First-principles data

We ran PBE on a sheet of SbInSeTe2 (remark: doubtful) and found that its electron affinity is 4.35 eV.
When a sheet of W2MoS6 (+4.8% uniaxial strain along a shortest lattice vector) is calculated with r²SCAN, the electron affinity is 4.31 eV.
We ran r²SCAN on a free-standing 2D crystal of HgBr₂ and found that its electron affinity is 4.80 eV.
We ran PBE0@PBE on a free-standing 2D crystal of HgCl₂ and found that its electron affinity is 4.26 eV.
When a free-standing 2D crystal of ZrSe₂ is calculated with PBE+SOC, the electron affinity is 5.12 eV.
When a sheet of Bi2SSeTe is calculated with r²SCAN (remark: doubtful), the electron affinity is 4.63 eV.
When a sheet of AlNbAs2Br2 (-1.6% biaxial strain in its plane) is calculated with PBEsol (remark: doubtful), the electron affinity is 4.87 eV.
When a free-standing 2D crystal of WMoS₄ (+1.5% in-plane biaxial strain) is calculated with LDA, the electron affinity is 4.41 eV.
We ran HSE06@PBE on a sheet of MoSSe (+1.5% uniaxial strain in its plane, at right angles to a shortest lattice vector) (remark: doubtful) and found that its electron affinity is 3.94 eV.
When a free-standing 2D crystal of Ga₂SeS is calculated with r2SCAN+D3(BJ) (remark: doubtful), the electron affinity is 3.76 eV.
When a free-standing 2D crystal of Bi₃Sb₃SeS₂Te₆ (-1.6% in-plane biaxial strain) is calculated with HSE06@PBE (remark: doubtful), the electron affinity is 3.51 eV.
When a sheet of W2S3Se (+1% biaxial strain in its plane) is calculated with PBE (remark: doubtful), the electron affinity is 4.18 eV.